Computed values

## h-boron nitride [P6$_3$/mmc, hexagonal], complex formed by a substitutional silicon impurity at the boron site and a substitutional oxygen impurity at the nitrogen site (Si$_{B}$–O$_{N}$), at the measured lattice, charge +1, spin 1/2, about Cs symmetry, nucleus: B with 2 N at 1.40 to 1.43 Å and 1 O at 1.47 Å, 2.68 Å from the atom with the most spin, mean of 2 alike
PBEsol on HSE06 geometries results
¹¹B isotropic HFCC: -1.24 MHz
¹¹B anisotropic hyperfine constant b (A∥ = a + 2b): 0.77 MHz
¹¹B nuclear quadrupole coupling eQV_zz/h: -3.16 MHz
net spin within the atom's Voronoi cell: 0.007 electrons